Calculated properties

Formula & Symmetry & System & Functional & Remark & net spin magnetization integrated over the cell [Bohr magnetons] & Highest spin moment of any atom [Bohr magnetons] \\
\hline
SiC₃ & R3m & nitrogen atom occupying a carbon lattice site (N_C) (next to 3 C and 1 Si), biaxial ε_∥ = -0.75% in (0001) ({111} in cubic indices), 1/21 substitution & DFT (PBEsol) & - & 0.969 & 0.304 \\
BN (boron nitride) & P6̄m2 & neutral vacant nitrogen site (Va_N) (site 2 of 2), periodic cell with 48 atoms & mBJ & doubtful & 1 & 0.096 \\
InGa₂N₃ & I4̄m2 & carbon atom occupying a nitrogen lattice site (C_N) (next to 4 Ga), ε_biaxial = +2%, strain plane (001) in the ordered-cell basis, C doping level 6.67% & RPBE & doubtful: the moment doesn't fit the electron count, so bands are partly filled on this k-mesh & 0.858 & 0.120 \\
pyrophanite (manganese(II) titanate) & R3̄ & neutral manganese-on-titanium antisite defect (Mn_Ti), periodic cell with 40 atoms & DFT (PBE) & - & 3 & 4.329 \\
BiSbSe2Te & - & P substituting for Te in a sheet, 1 in 7 & r2SCAN meta-GGA & doubtful & 0.500 & 0.036 \\
BiSbTe₃ & - & titanium atom occupying an antimony lattice site (Ti_Sb) in a sheet, site fraction 1/4 & BLYP & - & 1 & 0.907 \\
Ga5AlPAs5 & Pm & neutral As vacancy (site 5 of 5), 24-atom cell & DFT (PBE) & doubtful & 0.330 & 0.045 \\
GaS (gallium(II) sulfide) & - & lead atom occupying a gallium lattice site (Pb_Ga) in a sheet, site fraction 1/18 & DFT (PBEsol) & doubtful: the moment doesn't fit the electron count, so bands are partly filled on this k-mesh & 0.500 & 0.055 \\
Mg₂HfSiO₆ & R3 & antimony atom occupying a hafnium lattice site (Sb_Hf), site fraction 1/4 & vdW-DF-cx & - & 0.999 & 0.280 \\
Sc2MnSe4 & Fd-3m & neutral Sc vacancy, 28-atom cell & AM05 & - & 17 & 4.222 \\
ordered Ga₀.₃₇₅Al₀.₆₂₅N & P3m1 & silicon atom occupying a gallium lattice site (Si_Ga) (site 1 of 3), 16.7% Si-doped & DFT (PBEsol) & doubtful & 0.156 & 0.042 \\
BeGeS₃ & R3m & boron atom occupying a germanium lattice site (B_Ge), site fraction 1/7 & DFT-LDA & - & 0.996 & 0.138 \\
CaMg₂S₃O₁₂ & P6₃/m & lithium atom occupying a magnesium lattice site (Li_Mg), site fraction 1/4 & DFT (PBE) & - & 0.999 & 0.055 \\
AlSb & F-43m & neutral Sb vacancy, 54-atom cell & PBE+D4 & doubtful: the moment doesn't fit the electron count, so bands are partly filled on this k-mesh & 0.748 & 0.031 \\
ordered In₀.₅Ga₀.₅Se & P3m1 & zinc atom occupying a gallium lattice site (Zn_Ga) (site 1 of 2), site fraction 1/8 & optB88-vdW & doubtful & 0.000 & 0.000 \\
marcasite-type ruthenium diphosphide & - & cobalt atom occupying a ruthenium lattice site (Co_Ru), 25% Co-doped & DFT (PBE) & - & 0.960 & 0.575 \\